DFT (PBE) gives a (110) slab of L10 FeNi (space group P4/mmm, #123) (5.3 Å thick film) (remark: doubtful) a spin polarisation near the Fermi level of -67.44 %.
DFT (PBE) gives VMnO4 (space group Cmmm, #65) (remark: doubtful) a spin polarisation near the Fermi level of 19.75 %.
DFT (PBE) predicts that a (010) slab of ZnPd4Mn (space group P2_1/m, #11) (4.1 Å thick film) (remark: not the ground state; doubtful) has a spin polarisation near the Fermi level of -5.53 %.
DFT (PBE) predicts that a (110) slab of PdCoFe2 (space group P4/mmm, #123) (3.9 Å thick film) (remark: doubtful) has a spin polarisation near the Fermi level of -63.19 %.
DFT (PBE) gives a fluorine atom occupying a nitrogen lattice site (F_{N}) (next to 3 V and 3 Zr) in VZrHfN3 (space group P3m1, #156) (with 16.7% fluorine) a spin polarisation near the Fermi level of 19.22 %.
DFT (PBEsol) gives a (110) slab of Ru2CrSi (space group Fm-3m, #225) (4.1 Å thick film) (remark: not the ground state) a spin polarisation near the Fermi level of 22.71 % and a maximum site-projected spin moment of 2.028 Bohr magnetons.
DFT (r2SCAN) predicts that EuSrSi2Ge2 (space group Imm2, #44) has a spin polarisation near the Fermi level of 73.20 % and a maximum site-projected spin moment of 6.455 Bohr magnetons.
DFT (PBE) gives the (100) surface of Pd2Ni3 (space group C2/m) (3.7 Å film) a spin polarisation near the Fermi level of -77.67 % and a maximum site-projected spin moment of 0.899 Bohr magnetons.
DFT (PBEsol) gives a (010) slab of NiCoB (space group Ima2, #46) (9.8 Å thick film) (remark: doubtful) a spin polarisation near the Fermi level of -17.18 %.
DFT (PBEsol) predicts that a (110) slab of NiCoMn2 (space group P4/mmm, #123) (4.0 Å thick film) (remark: doubtful) has a spin polarisation near the Fermi level of 22.52 %.
DFT (r2SCAN) gives a (111) slab of awaruite (FeNi3) (8.1 Å thick film) (remark: doubtful) a spin polarisation near the Fermi level of -57.55 %.
DFT (PBE) gives a (110) slab of Ni2Fe (space group I4/mmm, #139) (8.9 Å thick film) (remark: doubtful) a spin polarisation near the Fermi level of -69.82 %.
revPBE gives a (11-20) slab of FePd (iron palladium) (space group R-3m, #166) (9.5 Å thick film) (remark: doubtful) a spin polarisation near the Fermi level of -59.49 %.
DFT (PBEsol) predicts that a (0001) slab of SnFe3 (space group P6_3/mmc, #194) (8.5 Å thick film) has a spin polarisation near the Fermi level of -36.61 % and a maximum site-projected spin moment of 2.449 Bohr magnetons.
DFT (PBE) gives Ba2Mn3As2O2 (space group I-4m2) (remark: doubtful: the average over energy may be far from the value at the Fermi level itself, and can even change the other way) a spin polarisation near the Fermi level of -23.35 %.
DFT (PBE) predicts that a slab cut parallel to the (110) plane of ZnNi (approx. thickness 12 Å, Mn instead of the outermost Zn) has a spin polarisation near the Fermi level of -14.91 % and a maximum site-projected spin moment of 3.816 Bohr magnetons.
DFT (r2SCAN) predicts that a (110) slab of ordered MnGa0.5Al0.5 (space group Pmmm, #47) (8.7 Å thick film) (remark: doubtful) has a spin polarisation near the Fermi level of -24.15 %.
DFT (PBE) predicts that the (001) surface of MgMnGe (space group P4/nmm) (12.9 Å film) (remark: doubtful) has a spin polarisation near the Fermi level of -34.91 %.
DFT (PBEsol) predicts that a (111) slab of α-elemental iron (9.7 Å thick film) (remark: doubtful) has a spin polarisation near the Fermi level of 15.09 %.
DFT (LDA) gives a (110) slab of half-Heusler MnNiSb (space group F-43m, #216) (4.1 Å thick film) (remark: doubtful: the average over energy may be far from the value at the Fermi level itself, and can even change the other way) a spin polarisation near the Fermi level of 70.24 %.
DFT (PBEsol) predicts that BiFeI (space group Pmn2_1, #31) has a spin polarisation near the Fermi level of -48.82 % and a maximum site-projected spin moment of 1.849 Bohr magnetons.
DFT (PBEsol) gives YTiO3 (space group R3c) (remark: doubtful: the average over energy may be far from the value at the Fermi level itself, and can even change the other way) a spin polarisation near the Fermi level of 70.24 %.
WC gives a tantalum atom occupying a vanadium lattice site (Ta_{V}) in CoFeVGe (space group F-43m, #216) (1 out of 8) (remark: doubtful: the average over energy may be far from the value at the Fermi level itself, and can even change the other way) a spin polarisation near the Fermi level of 54.80 %.
vdW-DF gives Mn8Ru4Si3Ge (space group P-43m) (remark: doubtful: the average over energy may be far from the value at the Fermi level itself, and can even change the other way) a spin polarisation near the Fermi level of 77.63 %.